First-principles data

the reaction CH3CH2CH3* → CH3CH2CH2* + H* on Si-terminated C49-TiSi2(021) (axes a < c < b) by harmonic transition-state theory on RPBE//rev-vdW-DF2 → log10(k_rev/s⁻¹) at 300 °C, per site at unit coverages -2.7, log10 of the reaction probability per incident gas molecule at 300 °C -18.7
dissociation of adsorbed RuO3(OH) into adsorbed RuO4 and H on Ru(10-11) by harmonic transition-state theory on rev-vdW-DF2 (remark: this method missed its lab check on barriers; the barrier may be far too high, as the path may not begin at the reactant's lowest pose) → log10(k_rev/s⁻¹) at 300 °C, per site at unit coverages 0.3
dissociation of adsorbed SiHBr into SiH* and Br* on Si-terminated t-MoSi2(112) (tetragonal) by harmonic transition-state theory on rev-vdW-DF2 (remark: this method missed its lab check on barriers; the surface itself rearranges) → log10(k_rev/s⁻¹) at 300 °C, per site at unit coverages 7.9
CCO* → C2* + O* on Mo(110) with 10.7 × 10¹⁴ O atoms/cm² present beforehand, cell cross-section 1.12 nm^2 by harmonic transition-state theory on rev-vdW-DF2 (remark: this method missed its lab check on clean surfaces' barriers; the layer rearranges into a higher form than its reference, and a lower one may exist; the layer has a lower arrangement that the search missed; the barrier may be too high, as the path starts above the reactants' lowest state) → log10(k_rev/s⁻¹) at 300 °C, per site at unit coverages -5.6
CHOH* decomposition to COH* + H* over Mo/N-terminated β-Mo2N(001) by harmonic transition-state theory on optB88-vdW//rev-vdW-DF2 (remark: the same calculation in rev-vdW-DF2 missed its lab check on barriers; only an estimate, as no saddle converged) → log10(k_rev/s⁻¹) at 300 °C, per site at unit coverages 5.6
reaction CuCl* + Al* → AlCl* + Cu* on Al-terminated θ-CuAl2(001) precovered with 15.7 Al per nm², cell cross-section 1.46 nm^2 by harmonic transition-state theory on rev-vdW-DF2 (remark: this method missed its lab check on clean surfaces' barriers; the surface itself rearranges; an adsorbed state may be short-lived; the barrier may be too low, as DFT didn't follow the whole path; only an estimate, as no saddle converged) → log10(k_rev/s⁻¹) at 300 °C, per site at unit coverages 5.4
the reaction AlBrI3* → AlBrI2* + I* on Al-terminated Al3Ta(110) by harmonic transition-state theory on RPBE//rev-vdW-DF2 (remark: an earlier saddle may be higher) → log10(k_rev/s⁻¹) at 300 °C, per site at unit coverages 3.7
surface reaction Zn(C2H5)(hfac)(ads) → Zn(C2H5)(ads) + hfac(ads) on Rh(111), hfac: hexafluoroacetylacetonate by harmonic transition-state theory on RPBE//rev-vdW-DF2 → log10(k_rev/s⁻¹) at 300 °C, per site at unit coverages 10.2, log10 of the reaction probability per incident gas molecule at 300 °C -8.0
reaction Co(tmeda)Cl* + Al(CH3)2Cl2* → Co(tmeda)(CH3)Cl* + Al(CH3)Cl2* on Al/Co-terminated CoAl(110), tmeda: tetramethylethylenediamine by harmonic transition-state theory on rev-vdW-DF2 (remark: this method missed its lab check on barriers; the barrier may be far too high, as the path may not begin at the reactant's lowest pose; only an estimate, as no saddle converged) → log10(k_rev/s⁻¹) at 300 °C, per site at unit coverages -6.2
the reaction SiI4* → SiI3* + I* on Si-terminated TaSi2(10-12) by harmonic transition-state theory on r2SCAN+rVV10//rev-vdW-DF2 (remark: the same calculation in rev-vdW-DF2 missed its lab check on barriers; the surface itself rearranges; it probably has a faster way to split) → log10(k_rev/s⁻¹) at 300 °C, per site at unit coverages -3.4
fragmentation of surface-bound CHCC into surface-bound CH and C2 on silicon-terminated CoSi2(111) with 16.1 predeposited silicon atoms per square nanometer, cell cross-section 1.12 nm^2 by harmonic transition-state theory on optB88-vdW//rev-vdW-DF2 (remark: the same calculation in rev-vdW-DF2 missed its lab check on clean surfaces' barriers; the barrier may be too high, as the path starts above the reactants' lowest state; the surface itself rearranges; the products may have a lower form, or attract) → log10(k_rev/s⁻¹) at 300 °C, per site at unit coverages 5.4
step in which adsorbed CH3C(CH3)O and adsorbed O react to give adsorbed CH3C(CH2)O and adsorbed OH on Cu(111) by harmonic transition-state theory on r2SCAN+rVV10//rev-vdW-DF2 (remark: the same calculation in rev-vdW-DF2 missed its lab check on barriers) → log10(k_rev/s⁻¹) at 300 °C, per site at unit coverages 8.5
*W(CO)6 → *W(CO)5 + *CO on the Si-terminated (112) facet of tetragonal-phase WSi2 by harmonic transition-state theory on RPBE//rev-vdW-DF2 (remark: the barrier may be far too high, as the path may not begin at the reactant's lowest pose) → log10(k_rev/s⁻¹) at 300 °C, per site at unit coverages 7.1, log10 of the reaction probability per incident gas molecule at 300 °C -18.5
dissociation of adsorbed BH into adsorbed B and H on Ir(211) with 14.6 preadsorbed F atoms per nm², cell cross-section 1.09 nm^2 by harmonic transition-state theory on r2SCAN+rVV10//rev-vdW-DF2 (remark: the same calculation in rev-vdW-DF2 missed its lab check on clean surfaces' barriers; the layer rearranges into a higher form than its reference, and a lower one may exist; an adsorbed state may be short-lived; the layer has a lower arrangement that the search missed; the layer rearranges into a lower form than its reference; the products may have a lower form, or attract) → log10(k_rev/s⁻¹) at 300 °C, per site at unit coverages 10.5